Calculated properties

RPBE run on C segregated to the coincidence interface between Mo(110) and N-terminated wurtzite AlN(000-1), areal solute density 1/0.84 nm⁻², commensurate 6:5 surface cells, θ = 19.5°, ε(AlN) = 1.4%, -0.6% (remark: not checked against measurements; an idealized interface, with no sites tried inside the AlN) finished: segregation energy from an interstitial site in bulk Mo (negative if bound) (most stable site) = -1.26 eV
RPBE run on O at the [001] Σ13 (510) symmetric tilt grain boundary in bcc Mo, solute coverage of one atom per 0.76 nm² (remark: the same calculation in r2SCAN missed its lab check) finished: segregation energy from an interstitial site in bulk Mo (negative if bound) (most stable site) = -2.42 eV
r2SCAN meta-GGA run on interfacial N in the Mo(110)/Si3N4(0001) coincidence interface (beta polymorph of Si3N4), areal solute density 1/1.05 nm⁻², commensurate 15:2 surface cells, θ = 19.5°, ε(Si3N4) = 3.6%, 1.5% (remark: not checked against measurements; an idealized interface, with no sites tried inside the Si3N4) finished: segregation energy from an interstitial site in bulk Mo (negative if bound) (most stable site) = -2.03 eV
DFT (PBEsol) run on O at the Mo(110)/TiN(111) coincidence interface with Ti-terminated TiN, areal solute density 1/0.98 nm⁻², commensurate 14:13 surface cells, θ = 0.8°, ε(TiN) = 0.2%, -2.7% (remark: not checked against measurements; an idealized interface, with no sites tried inside the TiN) finished: segregation energy from an interstitial site in bulk Mo (negative if bound) (most stable site) = -3.18 eV